Calculated properties

The etch step (*O)3SiCl + HF(g) + NH3(g) → (*O)2SiClF + *OH + NH3(g) (HF breaking the Si-O back bond, with NH3 as the proton's relay) on Cl-terminated α-cristobalite SiO₂(101) (4.9 Cl nm⁻²) (lateral cell size: 1.63 nm²) was studied in RPBE//r2SCAN+rVV10 (remark: not checked against measurements), where its coadsorption energy E_coads of both reactant molecules (negative = bound) equals -0.27 eV, its relative energy of the separated products (separated reactants = 0) equals 0.56 eV, its reaction energy ΔE at the most favourable site found (isolated reactants to isolated products) equals 0.07 eV and its relative energy of the adsorbed product state (separated reactants = 0) equals 0.47 eV.